Calculated properties

1. AuCu3-type Tl3Tm: r²SCAN formation enthalpy -0.23 eV atom⁻¹
2. trigonal Mo2PoO8 [P-3m1, trigonal]: r²SCAN+D4 formation enthalpy -1.80 eV atom⁻¹
3. triclinic Re2MoSe4 [P-1, triclinic]: r²SCAN+rVV10 formation enthalpy -0.55 eV atom⁻¹
4. hexagonal Sn3Ir2RhAc3 [P-62m, hexagonal]: r²SCAN formation enthalpy -0.80 eV atom⁻¹
5. cubic Al2CuPd [Fm-3m, cubic]: r²SCANh formation enthalpy -0.62 eV atom⁻¹
6. Ti3Ni16Ru4P6 [C2]: r²SCAN formation enthalpy -0.55 eV atom⁻¹
7. rhombohedral Pb3BaS4 [R3m, rhombohedral]: r²SCAN+rVV10 formation enthalpy -1.10 eV atom⁻¹
8. Cu3CdSeI3 [P-3m1]: r²SCAN+D4 formation enthalpy -0.27 eV atom⁻¹